r2SCAN meta-GGA run on NbFeIrAl in F-43m, (110) surface, 4.3 Å film finished: workfunction = 4.52 eV
r2SCAN meta-GGA run on L12 CoPt₃, (111) facet, 6.6 Å film finished: workfunction = 5.34 eV
r2SCAN meta-GGA run on NiPS in #29, (110) facet, 7.7 Å film finished: workfunction = 5.23 eV
HSE06 hybrid DFT run on CoGe in #62, (100) facet, 5.4 Å film (remark: doubtful) finished: workfunction = 4.74 eV